gas-phase reaction ZrCl3(NMe2) → ZrHCl3 + MeN=CH2
functional: PBE0-D3(BJ)
imaginary frequency of the transition state (absolute value): 213 cm^-1
TS C-H bond distance (cleaving bond): 2.040 Å
TS Zr-N bond distance (cleaving bond): 2.338 Å
TS Zr-H bond distance (bond being made): 1.883 Å

gas-phase reaction Al(NiPr2)3 → AlH(NiPr2)2 + iPrN=CMe2
functional: PBE0-D3(BJ)
imaginary frequency of the transition state (absolute value): 518 cm^-1
TS C-H bond distance (cleaving bond): 1.780 Å
TS Al-N bond distance (cleaving bond): 1.986 Å
TS Al-H bond distance (bond being made): 1.691 Å

gas-phase reaction TeH(OSiMe3) → Te + SiMe3(OH)
functional: PBE0-D3(BJ)
imaginary frequency of the transition state (absolute value): 1533 cm^-1
TS Te-H bond distance (cleaving bond): 1.755 Å
TS Te-O bond distance (cleaving bond): 2.135 Å
TS O-H bond distance (bond being made): 1.385 Å

gas-phase reaction SiH2Me2 + H2O → SiH2Me(OH) + CH4
functional: PBE0-D3(BJ)
imaginary frequency of the transition state (absolute value): 1333 cm^-1
TS O-H bond distance (cleaving bond): 1.203 Å
TS Si-C bond distance (cleaving bond): 2.213 Å
TS C-H bond distance (bond being made): 1.392 Å
TS Si-O bond distance (bond being made): 1.917 Å

gas-phase reaction GeBr4 + HF → GeFBr3 + HBr
functional: PBE0-D3(BJ)
imaginary frequency of the transition state (absolute value): 322 cm^-1
TS F-H bond distance (cleaving bond): 1.100 Å
TS Ge-Br bond distance (cleaving bond): 2.758 Å
TS Br-H bond distance (bond being made): 1.729 Å
TS Ge-F bond distance (bond being made): 1.964 Å

gas-phase reaction CoHI → Co + HI
functional: ωB97M-V
remark: spin-orbit coupling is treated only roughly
imaginary frequency of the transition state (absolute value): 765 cm^-1
TS Co-H bond distance (cleaving bond): 2.061 Å
TS Co-I bond distance (cleaving bond): 3.122 Å
TS I-H bond distance (bond being made): 1.655 Å

gas-phase reaction Hf(nBu)(NMe2)3 → HfH(NMe2)3 + C4H8, C4H8: 1-butene
functional: PBE0-D3(BJ)
imaginary frequency of the transition state (absolute value): 155 cm^-1
TS C-H bond distance (cleaving bond): 1.948 Å
TS Hf-C bond distance (cleaving bond): 2.543 Å
TS Hf-H bond distance (bond being made): 1.902 Å

gas-phase reaction AlMe2(NEtMe) → AlHMe2 + MeN=CHMe
functional: PBE0-D3(BJ)
imaginary frequency of the transition state (absolute value): 542 cm^-1
TS C-H bond distance (cleaving bond): 1.780 Å
TS Al-N bond distance (cleaving bond): 1.977 Å
TS Al-H bond distance (bond being made): 1.717 Å

gas-phase reaction SrCp2 + HF → SrCpF + CpH
functional: PBE0-D3(BJ)
imaginary frequency of the transition state (absolute value): 832 cm^-1
TS F-H bond distance (cleaving bond): 1.226 Å
TS Sr-C bond distance (cleaving bond): 3.001 Å
TS C-H bond distance (bond being made): 1.347 Å
TS Sr-F bond distance (bond being made): 2.351 Å

the gas-phase reaction P(OEt)3 + NH3 → P(NH2)(OEt)2 + EtOH
functional: PBE0-D3(BJ)
imaginary frequency of the transition state (absolute value): 114 cm^-1
TS N-H bond distance (cleaving bond): 1.641 Å
TS P-O bond distance (cleaving bond): 1.996 Å
TS O-H bond distance (bond being made): 1.009 Å
TS P-N bond distance (bond being made): 1.885 Å

the gas-phase reaction SiHMe3 + NH3 → SiMe3(NH2) + H2
functional: PBE0-D3(BJ)
imaginary frequency of the transition state (absolute value): 1110 cm^-1
TS N-H bond distance (cleaving bond): 1.156 Å
TS Si-H bond distance (cleaving bond): 1.951 Å
r<sub>TS</sub>(H-H, forming): 1.214 Å
TS Si-N bond distance (bond being made): 1.907 Å

gas-phase reaction AsH2(OEt) → AsH + EtOH
functional: PBE0-D3(BJ)
imaginary frequency of the transition state (absolute value): 1506 cm^-1
TS As-H bond distance (cleaving bond): 1.663 Å
TS As-O bond distance (cleaving bond): 2.010 Å
TS O-H bond distance (bond being made): 1.268 Å

gas-phase reaction Ta(NtBu)(NEtMe)3 + H2O → Ta(NtBu)(NEtMe)2(OH) + HNEtMe
functional: PBE0-D3(BJ)
imaginary frequency of the transition state (absolute value): 408 cm^-1
TS O-H bond distance (cleaving bond): 1.098 Å
TS Ta-N bond distance (cleaving bond): 2.156 Å
TS N-H bond distance (bond being made): 1.431 Å
TS Ta-O bond distance (bond being made): 2.317 Å

gas-phase reaction In(NHtBu)3 → In(NH2)(NHtBu)2 + Me2C=CH2
functional: PBE0-D3(BJ)
imaginary frequency of the transition state (absolute value): 1310 cm^-1
TS C-H bond distance (cleaving bond): 1.648 Å
TS N-C bond distance (cleaving bond): 1.545 Å
TS N-H bond distance (bond being made): 1.166 Å

gas-phase reaction SbH2(NEt2) → SbH2(NHEt) + C2H4
functional: PBE0-D3(BJ)
imaginary frequency of the transition state (absolute value): 1222 cm^-1
TS C-H bond distance (cleaving bond): 1.667 Å
TS N-C bond distance (cleaving bond): 1.542 Å
TS N-H bond distance (bond being made): 1.164 Å

gas-phase reaction PH2(NMe2) → PH + HNMe2
functional: PBE0-D3(BJ)
imaginary frequency of the transition state (absolute value): 1524 cm^-1
TS P-H bond distance (cleaving bond): 1.576 Å
TS P-N bond distance (cleaving bond): 1.893 Å
TS N-H bond distance (bond being made): 1.316 Å

the gas-phase reaction SnMe3(nPr) → SnHMe3 + propene
functional: PBE0-D3(BJ)
imaginary frequency of the transition state (absolute value): 839 cm^-1
TS C-H bond distance (cleaving bond): 1.777 Å
TS Sn-C bond distance (cleaving bond): 2.480 Å
TS Sn-H bond distance (bond being made): 1.946 Å

gas-phase reaction Co(acac)2 + HF → CoF(acac) + Hacac, acac: acetylacetonato
functional: PBE0-D3(BJ)
imaginary frequency of the transition state (absolute value): 119 cm^-1
TS F-H bond distance (cleaving bond): 1.051 Å
TS Co-O bond distance (cleaving bond): 2.553 Å
TS O-H bond distance (bond being made): 1.290 Å
TS Co-F bond distance (bond being made): 2.038 Å

the gas-phase reaction MoO2(tBu-amd)2 + H2 → MoO2H(tBu-amd) + HtBu-amd, tBu-amd: N,N'-di-tert-butylacetamidinato
functional: PBE0-D3(BJ)
imaginary frequency of the transition state (absolute value): 1008 cm^-1
length of the cleaving H-H bond at the saddle point: 0.948 Å
TS Mo-N bond distance (cleaving bond): 2.443 Å
TS N-H bond distance (bond being made): 1.336 Å
TS Mo-H bond distance (bond being made): 1.977 Å

gas-phase reaction SbH2(OEt) → SbH + EtOH
functional: PBE0-D3(BJ)
imaginary frequency of the transition state (absolute value): 1500 cm^-1
TS Sb-H bond distance (cleaving bond): 1.816 Å
TS Sb-O bond distance (cleaving bond): 2.166 Å
TS O-H bond distance (bond being made): 1.356 Å

the gas-phase reaction Zr(tBu)Cl3 → ZrHCl3 + Me2C=CH2
functional: PBE0-D3(BJ)
imaginary frequency of the transition state (absolute value): 332 cm^-1
TS C-H bond distance (cleaving bond): 1.763 Å
TS Zr-C bond distance (cleaving bond): 2.574 Å
TS Zr-H bond distance (bond being made): 1.839 Å

gas-phase reaction Hf(NHiPr)(NMe2)3 → Hf(NH2)(NMe2)3 + propene
functional: PBE0-D3(BJ)
imaginary frequency of the transition state (absolute value): 717 cm^-1
TS C-H bond distance (cleaving bond): 1.763 Å
TS N-C bond distance (cleaving bond): 1.554 Å
TS N-H bond distance (bond being made): 1.125 Å

gas-phase reaction TeH(SMe) → Te + MeSH
functional: PBE0-D3(BJ)
imaginary frequency of the transition state (absolute value): 902 cm^-1
TS Te-H bond distance (cleaving bond): 1.834 Å
TS Te-S bond distance (cleaving bond): 2.498 Å
TS S-H bond distance (bond being made): 1.624 Å

the gas-phase reaction AlEt3 + HF → AlEt2F + C2H6
functional: PBE0-D3(BJ)
imaginary frequency of the transition state (absolute value): 302 cm^-1
TS F-H bond distance (cleaving bond): 1.012 Å
TS Al-C bond distance (cleaving bond): 2.061 Å
TS C-H bond distance (bond being made): 1.684 Å
TS Al-F bond distance (bond being made): 2.038 Å

the gas-phase reaction AlH2(OH) → AlH + H2O
functional: PBE0-D3(BJ)
imaginary frequency of the transition state (absolute value): 1525 cm^-1
TS Al-H bond distance (cleaving bond): 1.721 Å
TS Al-O bond distance (cleaving bond): 1.858 Å
TS O-H bond distance (bond being made): 1.300 Å

the gas-phase reaction Sc(dmap)3 + H2O → Sc(OH)(dmap)2 + Hdmap, dmap: 1-dimethylamino-2-propoxo
functional: PBE0-D3(BJ)
imaginary frequency of the transition state (absolute value): 65 cm^-1
TS O-H bond distance (cleaving bond): 1.359 Å
TS Sc-O bond distance (cleaving bond): 2.324 Å
TS O-H bond distance (bond being made): 1.077 Å
TS Sc-O bond distance (bond being made): 2.179 Å

the gas-phase reaction SiF(CH3)3 → Si(CH2)(CH3)2 + HF
functional: PBE0-D3(BJ)
imaginary frequency of the transition state (magnitude): 365 cm^-1
stretched C-H bond length in the TS geometry (bond breaking): 1.695 Å
stretched Si-F bond length in the TS geometry (bond breaking): 2.303 Å
F···H distance in the TS geometry (bond making): 1.037 Å

the gas-phase reaction SbH2Me → SbH + CH4
functional: PBE0-D3(BJ)
imaginary frequency of the transition state (absolute value): 1202 cm^-1
TS Sb-H bond distance (cleaving bond): 1.770 Å
TS Sb-C bond distance (cleaving bond): 2.427 Å
TS C-H bond distance (bond being made): 1.463 Å

gas-phase reaction SiH2I2 + H2O → SiH2I(OH) + HI
functional: PBE0-D3(BJ)
imaginary frequency of the transition state (absolute value): 97 cm^-1
TS O-H bond distance (cleaving bond): 1.057 Å
TS Si-I bond distance (cleaving bond): 3.046 Å
TS I-H bond distance (bond being made): 2.113 Å
TS Si-O bond distance (bond being made): 1.778 Å

gas-phase reaction Ni(EtCp)2 + NH3 → Ni(EtCp)(NH2) + EtCpH
functional: PBE0-D3(BJ)
imaginary frequency of the transition state (absolute value): 524 cm^-1
TS N-H bond distance (cleaving bond): 1.600 Å
TS Ni-C bond distance (cleaving bond): 3.300 Å
TS C-H bond distance (bond being made): 1.221 Å
TS Ni-N bond distance (bond being made): 1.908 Å

gas-phase reaction In(NEt2)3 → In(NHEt)(NEt2)2 + C2H4
functional: PBE0-D3(BJ)
imaginary frequency of the transition state (absolute value): 1207 cm^-1
TS C-H bond distance (cleaving bond): 1.656 Å
TS N-C bond distance (cleaving bond): 1.540 Å
TS N-H bond distance (bond being made): 1.170 Å

gas-phase reaction V(OtBu)4 + NH3 → V(NH2)(OtBu)3 + tBuOH
functional: PBE0-D3(BJ)
imaginary frequency of the transition state (absolute value): 983 cm^-1
TS N-H bond distance (cleaving bond): 1.282 Å
TS V-O bond distance (cleaving bond): 2.136 Å
TS O-H bond distance (bond being made): 1.181 Å
TS V-N bond distance (bond being made): 2.077 Å